compound & case & theory & remark & result \\
\hline
an O vacancy with added F near the interface of HfO2 on Si(001) & 0.3 Å into the amorphous HfO2 from interface 1, the upper (001) face of Si against HfO2 & TASK & one site in one model; a metastable level in HSE06; the same calculation in HSE06 missed its lab check & (0/-1) charge transition level above the Si VBM 0.64 eV \\
undercoordinated Si atom with two Si neighbours and one O neighbour near the interface of a La-doped HfO$_2$/SiO$_2$ stack on Si(001) & d = 0.5 Å into Si, interface 1: upper Si(001)/SiO$_2$ & TASK & one site in one model; one charge is only metastable; the same calculation in HSE06 failed its lab check & (+1/0) charge transition level above the Si VBM -0.17 eV \\
Si2=N• dangling bond near the Si$_3$N$_4$/Si(001) interface & 3.1 Å into the a-Si$_3$N$_4$ from interface 1 & HSE06 & one site in one model; one charge is only metastable; this method missed its lab check & (+1/0) charge transition level above the Si VBM -1.24 eV \\
interstitial H near the interface of SiO2 on Si(001) under 1.5% biaxial compression & 5.7 Å into the amorphous SiO2 from interface 1, bonded to 1 O at charge +1, bonded to 1 Si at charge -1 & HSE06 & one site in one model; a metastable level; this method missed its lab check & (0/-1) charge transition level above the Si VBM 0.25 eV; (0/-1) charge transition level below the CBM of Si 0.70 eV; ε(0/-1) − E$_{VBM}$, a-SiO$_2$ 4.10 eV; trap level (0/-1) below E$_C$ of a-SiO$_2$ 3.37 eV \\
silicon vacancy (V_Si) in the vicinity of the Si(001)-Si$_4$O$_5$N$_2$ interface & 1.8 Å into Si from interface 2, 4-fold Si-coordinated site & HISS & one site in one model; one charge is only metastable; includes a wider rearrangement of the stack; not converged with the cell's size; the same calculation in HSE06 missed its lab check & (-1/-2) charge transition level above the Si VBM 1.62 eV \\